Simulation summary

cubic NiAl (nickel monoaluminide) in Pm-3m, pair of Ti atoms, each substituting for Al,, CsCl type structure, 108-site supercell; r2SCAN meta-GGA; pair separation r(Ti–Ti) for the most stable structure identified: 4.04 Å